CsNaLiAs [R3m, #160] was studied in PET-OMAD-S+D3(BJ) (machine-learned potential), where its lowest optical-branch frequency at the BZ center (negative for an imaginary mode) equals 61.48 cm⁻¹.
La$_2$PtRhP$_2$ [P$\bar{6}$m2, #187] was studied in rMS-RPBEl, where its volume per atom equals 20.8 Å³/atom.
Within DFT (PBEsol), Lu$_4$Te$_5$S [Pm, #6] (remark: doubtful) is found to have an orientationally averaged electronic relative permittivity ε$_r$,∞ of 9.877 and a n$_∞$ (orientational average) of 3.143.
SrMgZn$_2$Ge$_2$ [P$\bar{3}$m1, #164] (ε$_{biax}$ = -2.4% in the (0001) plane, all other strains zero) was studied in HSE06 hybrid DFT, where its density of electronic states g(E) within roughly 0.2 eV on either side of the Fermi level equals 0.094 states/eV per atom, its elastic strain energy equals 14.44 meV atom⁻¹ and its mean in-plane stress σ$_∥$ (positive = tensile) equals -4.860 GPa.
Within revPBE0, BeHgMgTe$_3$ [Imm2, #44] (remark: without LO-TO splitting) is found to have a highest optical phonon frequency at Γ of 435 cm⁻¹.
Within HSE06 hybrid DFT, MgZnCdBeSe4 [I-4] is found to have a lowest optical-branch frequency at the BZ center (negative for an imaginary mode) of 67.51 cm⁻¹.
Within vdW-DF-C09, KTlLi$_4$Nb$_2$S$_8$ [Pm, #6] is found to have an electron effective mass of 1.86 m₀.
Mg5Pd [P4/mmm] was studied in DFT-LDA, where its volume per atom equals 19.4 Å³/atom.
Within DFT-LDA, LiInS2 [P-4m2] is found to have a directionally averaged hole effective mass (harmonic mean) of 0.523 m₀, a modulus of rigidity (Hill average) of 18.05 GPa, a modulus of elasticity (Hill average) of 47.93 GPa, an elastic stiffness constant C$_{11}$ of 91.49 GPa and an elastic stiffness constant C$_{12}$ of 22.65 GPa.
Within RPA@r2SCAN, Nb$_5$Mo [P4/mmm, #123] is found to have an enthalpy of formation of -0.03 eV per atom.
CuAgAl$_2$Te$_4$ [I$\bar{4}$, #82] was studied in optB88-vdW, where its alloy formation enthalpy from the I$\bar{4}$2d parent compounds AgAlTe$_2$ and CuAlTe$_2$ equals 5.729 meV atom⁻¹.
Within rev-vdW-DF2, YRh$_2$PtB [P4/mmm, #123] is found to have an enthalpy of formation of -0.84 eV per atom.